First-principles data

crystal	case	theory	remark	activation energy of the reverse reaction starting from the adsorbed products [eV]
α-cristobalite SiO2 cut along the (101) plane and hydroxylated to 4.9 Q³ Si–OH groups per nm²	etch step (*O)3Zr(OH) + HF(g) + H2O(g) → (*O)3ZrF + H2O(g) + H2O(g) (HF replacing OH, with H2O as the proton's relay; Zr in place of the reacting Si atom), 1.63 nm² cell	rev-vdW-DF2//r2SCAN+rVV10	r2SCAN+rVV10 missed its lab check on barriers; a barrierless path may exist; a higher saddle may lie on the way; the saddle covers only a later part of the step; the saddle covers only part of the step; the saddle may be that of another motion	0.06